gaseous PtO(OH)2, name: dihydroxooxoplatinum by binary-encounter-Bethe (BEB) theory on Hartree-Fock orbitals with an ωB97M-V threshold (remark: not checked against measurements; Hartree-Fock's electronic state may differ from DFT's) => σ_ion (total, electron impact, 70 eV) 9.24 Å², σ_ion (total, electron impact, 100 eV) 9.53 Å², σ_ion (total, electron impact, 200 eV) 8.29 Å², σ_ion (total, electron impact, 500 eV) 5.25 Å², σ_ion (total, electron impact, 1000 eV) 3.28 Å²
gaseous P(OH), name: hydroxophosphorus by binary-encounter-Bethe (BEB) theory on Hartree-Fock orbitals with an ωB97M-V threshold (remark: not checked against measurements) => σ_ion (total, electron impact, 70 eV) 5.23 Å², σ_ion (total, electron impact, 100 eV) 5.05 Å², σ_ion (total, electron impact, 200 eV) 3.98 Å², σ_ion (total, electron impact, 500 eV) 2.33 Å², σ_ion (total, electron impact, 1000 eV) 1.41 Å²